DFT results

Crystal, Space group, System, Functional, Cleavage energy [J/m2]
Janus SnSSe, "P3m1, trigonal", "2D slab, 4-layer", PET-OMat-S+D3(BJ) (machine-learned potential), 0.36